First-principles data

Q: What does LDA give for GeSi4C5 (P3m1)?
A: The hole effective mass mh* harmonically averaged over directions is 0.574 m_e.

Task: estimate the PBEsol result for praseodymium(III) oxide (P3̄m1) (-1.2% biaxial strain in the (11-20) plane).
Answer: N(E) within ~0.2 eV of EF 2.230 states/eV per atom, spin polarization P close to the Fermi level 100 %, maximum site-projected spin moment 1.856 μ_B, strain-induced change in total energy 2.348 meV per atom and half-trace of the in-plane stress tensor (compression negative) -2.157 GPa